| Formula | Space group | Case | Theory | Remark | Result |
|---|---|---|---|---|---|
| geikielite (magnesium titanium trioxide) | - | hafnium atom occupying a titanium lattice site (Hf_Ti), 12.5% Hf | HSE | - | lattice parameter a 5.077 Å; lattice parameter c 13.91 Å; ⟨d⟩ from the doped site to its 6 NNs 2.074 Å; atomic volume change ΔΩ/Ω0 1.657 % |
| Mg4NbSbAs6 | Cm | - | r²SCAN | - | mean atomic volume 27.0 Å3/atom |
| NiCu5Al4 | Cm | - | r²SCAN | - | DOS within ~0.4 eV of EF 0.304 states/eV per atom |
| W5Mo7 | C2/m | - | HSE | doubtful | DOS within ~0.4 eV of EF 0.394 states/eV per atom |
| Au3Sn2Sb2 | C2/m | - | GGA-PBEsol | - | DOS within ~0.4 eV of EF 0.415 states/eV per atom |
| stannite copper cadmium tin selenide | I-42m | scandium atom occupying a copper lattice site (Sc_Cu), 1 in 10 | optPBE-vdW | doubtful: it includes the strain energy of another functional's geometry | substitutional energy -1.95 eV |
| SrPdCuGe2(100) | I-4m2 | 6.5 Å film | DFT-LDA | - | electron work function 3.96 eV |
| Sr2Ag3ZnAl4 | P-4m2 | Pb substituting for Al (site 1 of 3), 25% Pb | GGA-PBEsol | - | lattice parameter a 4.505 Å; lattice parameter c 11.06 Å; ⟨d⟩ from the doped site to its 4 NNs 2.819 Å; atomic volume change ΔΩ/Ω0 6.230 % |
| Na3ErCl6 | P21/c | - | HISS | - | calculated Eg 6.13 eV |
| Zr3FeAl3Si2 | P-62m | - | HSE | doubtful: it includes the strain energy of another functional's geometry | formation enthalpy -0.58 eV per atom |
| BaSr4Ca4 | I4/mmm | neutral barium on the strontium site (Ba_Sr), 27-atom cell, from the pure elements | PET-OMat-S (machine-learned potential) | - | E_f 0.05 eV |
| CrGaSe3 | P21/m | sheet, 2 layers | rVV10 | - | average electron effective mass 0.36 m₀ |
| HfCo2P2 | P-3m1 | - | GGA-PBEsol | - | calculated Eg 0.00 eV |
| Ru2PtNiAl4 | P4mm | - | rev-vdW-DF2 | - | DOS within ~0.4 eV of EF 0.438 states/eV per atom |
| InAlBi2(110) | I-42d | 7.0 Å film | rev-vdW-DF2 | doubtful: the gap is so narrow that the bands may be crossed or inverted | calculated Eg 0.10 eV |
| BaFeTeO6(11-20) | P312 | 5.1 Å film | r2SCAN+rVV10 | - | magnetization M 0.44 Bohr magnetons per atom |
| CsYMnBr6 | P312 | - | DFT-LDA | - | magnetization M 0.56 Bohr magnetons per atom |
| Ba2LaRhO6(110) | Fm-3m | 6.0 Å film | r²SCAN | - | magnetization M 0.20 Bohr magnetons per atom |
| Mo5S3Se7 | Cm | neutral molybdenum monovacancy (V_Mo) (site 5 of 5), 45-atom cell | HISS | doubtful: a hybrid seldom loses a moment, so this one has probably kept a false state from its start | calculated maximum gap around the Fermi energy 0.503 eV; calculated gap between the highest occupied and lowest unoccupied levels 0.503 eV; cell spin magnetic moment 0.000 μB; highest spin magnetic moment among all atomic sites 0.420 μB |
| Sc2Rh6B(111) | Fm-3m | 13.7 Å film | HSE | doubtful: it includes the strain energy of another functional's geometry | specific surface energy 2.27 J m⁻² |
| β-molybdenum diboride | R-3m | copper atom occupying a molybdenum lattice site (Cu_Mo), 1 in 8 | HSE | - | DOS within ~0.4 eV of EF 0.214 states/eV per atom |
| RuCoNiAl3 | P3m1 | lead atom occupying an aluminum lattice site (Pb_Al) (next to 6 Al, 3 Co, 2 Ni and 3 Ru), 1 in 18 | r²SCAN | doubtful: two programs disagree under PBEsol | substitutional energy 4.00 eV |
| HfTa6Mo2 | C2/m | - | r²SCAN | - | minimum interatomic distance 2.731 Å |
| GaAl3PAs3 | Amm2 | Ge substituting for As (next to 4 Al), 1 in 18 | HSE | - | calculated maximum gap around the Fermi energy 1.718 eV; calculated gap between the highest occupied and lowest unoccupied levels 0.000 eV |
| SnGeTe2 | R3m | two-dimensional (2D) nanosheet, 1 layer | TASK | doubtful | ionisation energy 4.74 eV |
| KCNSe(010) | Pbcm | 6.7 Å film | GGA-PBEsol | - | conduction band minimum below the vacuum level 1.95 eV |
| platinum disulphide (PtS2) | P63mc | two-dimensional (2D) nanosheet, 4 layers | MS2 | - | calculated Eg^dir 1.415 eV |
| AuIn2 | Fm-3m | yttrium atom occupying a gold lattice site (Y_Au), 1 in 8 | AM05 | doubtful: it includes the strain energy of another functional's geometry | substitutional energy 1.46 eV |
| Ca2AsH | Cmcm | neutral As vacancy, 32-atom cell | GGA-PBEsol | doubtful: the moment doesn't fit the electron count, so bands are partly filled on this k-mesh | cell spin magnetic moment 0.778 μB; highest spin magnetic moment among all atomic sites 0.026 μB |
| BaAu4Bi | F-43m | Ga substituting for Au, 1 in 16 | PET-MAD-S 1.6 (machine-learned potential) | - | substitutional energy -0.18 eV |
| Sr4As2Te | I41/amd | neutral As vacancy, 28-atom cell, from the pure elements | r²SCAN | - | E_f 4.27 eV |
| Cs2NaLi2Br5 | C2/m | - | HSE | - | calculated Eg 5.60 eV |